{"formula": "the reaction (CH3)3CNH2* → CH3C(CH2)(CH3)NH2* + H* on Ir(111) precovered with 7.8 NH per nm²", "case": "1.03 nm² cell", "xc": "RPBE//rev-vdW-DF2", "remark": "the layer has a lower arrangement that the search missed; the barrier may be too high, as the path starts above the reactants' lowest state; the layer rearranges into a higher form than its reference, and a lower one may exist", "Ea from the adsorbed reactant [eV]": 2.32, "apparent activation energy relative to the gas-phase reactant [eV]": 2.38}
{"formula": "NH₂ substituting for Te in freestanding monolayer 2H-MoTe₂", "xc": "HSE", "remark": "such values missed their lab check", "(1+/0) CTL above the VBM [eV]": 0.77, "(1+/0) CTL below the CBM [eV]": 0.80, "CTL (+1/0) w.r.t. vacuum [eV]": -4.45}
{"formula": "interstitial oxygen in amorphous indium gallium zinc oxide (In:Ga:Zn = 1:3:2)", "case": "at a site where it rests at charge 0 as a peroxide ion, with O bonded to Ga at 1.92 Å, Zn at 2.12 Å, and O bonded to Ga at 1.89 Å, Zn at 2.00 Å", "xc": "DD-PBE0", "remark": "a learned potential made the glass; not checked against measurements, and a related check on crystals missed; a single hole may be bound too weakly; one site in one model; includes a lasting rearrangement of the glass", "(1−/2−) CTL below the CBM [eV]": 2.03, "(1−/2−) CTL above the VBM [eV]": 1.92}
{"formula": "monolayer GaSe-type AlSe on a polar α-In₂Se₃-type Ga₂Se₃ monolayer", "case": "1×1 on 1×1 cells, the polar layer strained to fit, as the polar layer's dipole switches from away from GaSe-type AlSe to toward it", "xc": "optB86b-vdW", "remark": "not checked against measurements", "shift of the electrostatic potential in the vacuum above relative to that in the vacuum below [V]": 2.188, "change in the mean electrostatic potential at GaSe-type AlSe's atoms relative to the polar layer's [V]": 1.054}